DFT results

According to r2SCAN ΔSCF on r2SCAN+rVV10 geometries, a surface In atom (bonded to 3 P, and to O of the adsorbate; 0.5 Å below the adsorbate-free surface's top heavy atom) beside intact adsorbed HCOOH on pristine InP(110) (0.68 nm⁻² coverage) (remark: its lab check passed, but had no case like this; its calibration, in a metal, may not carry over) has a core-level In 3d5/2 binding energy (from the vacuum level of the adsorbate-free surface, calibrated to one measured line) of 449.35 eV.

At the HSE06 ΔSCF on r2SCAN+rVV10 geometries level, a surface In atom (bonded to 5 O, and to Cl of the adsorbate; 0.8 Å below the adsorbate-free surface's top heavy atom; one of 2 alike) beside reacted SiCl4 (split into Cl3Si (on O) and Cl (on In)) on uncovered (111) face of In2O3 in its bixbyite form (0.56 nm⁻² coverage) (remark: its lab check passed, but had no case like this; its calibration, in a metal, may not carry over; other products may be lower) shows a core-level In 3d5/2 binding energy (from the vacuum level of the adsorbate-free surface, calibrated to one measured line) of 449.34 eV.